Calculated properties

formula & symmetry & functional & mean atomic volume [Å3/atom] \\
\hline
AuAsO$_{3}$ & C2/m & PBEsol & 13 \\